Measurements on Mo2C (phase not stated) find a work function of 4.74 eV. According to HISS, a (11-20) slab of molybdenum carbide Mo2C [R-3m] (film thickness 10.4 Å) has a work function of 4.0 eV.

At the r2SCAN+rVV10 level, the (010) surface of W3Mo2Ni [Amm2] (9.7 Å film) shows a work function of 4.3 eV.

According to r2SCAN+D3(BJ), a 2D slab of TiZr2Se3Te3 [Cm] (2L) has a work function of 5.1 eV.

At the DFT (PBEsol) level, a (100) slab of calcium scandium selenide CaScSe2 [P4/nmm] (film thickness 6.0 Å) shows a work function of 3.0 eV.

According to DFT (r2SCAN), the (100) surface of Mo2PtPd6 [C2/m] (11.0 Å film) has a work function of 4.4 eV.

According to DFT (r2SCAN), a (11-20) slab of gold chromium telluride AuCrTe2 [R-3m] (film thickness 7.9 Å) has a work function of 5.2 eV.

At the DFT (r2SCAN) level, the (001) surface of Nb4SbSe8 [F-43m] (15.8 Å film) shows a work function of 4.9 eV.

According to hybrid DFT (HSE06), a (001) slab of In3AsS2 [Immm] (film thickness 11.9 Å) (remark: doubtful) has a work function of 4.5 eV.

According to DFT (PBEsol), a (010) slab of intermetallic MnFe4 [Fmmm] (film thickness 5.9 Å) (remark: doubtful) has a work function of 5.0 eV.

According to DFT-LDA, a (110) slab of intermetallic TiNb2Mo [F-43m] (film thickness 9.1 Å) has a work function of 4.3 eV.

According to r2SCAN+SOC, a (10-10) slab of hafnium niobium carbide Hf2NbC3 [P-3m1] (film thickness 11.1 Å) has a work function of 3.8 eV.

According to DFT-LDA, the (110) surface of W4Mo5 [I4/mmm] (13.3 Å film) has a work function of 4.9 eV.